Simulation summary

Calculations on monoclinic ZrS3 (zirconium trisulphide) (#11) (-2.25% [001] uniaxial strain) with LDA yield a calculated direct band gap of 1.065 eV. In the lab, unstrained ZrS3 (ZrSe3 type, P21/m) shows a smallest direct gap of 2.57 eV (single crystal, E perpendicular to b, optical absorption). With AK13, we obtain for Y3ScO6 (R3) (+1.6% uniaxial strain along [0001]) a m_e* of 2.13 m_e.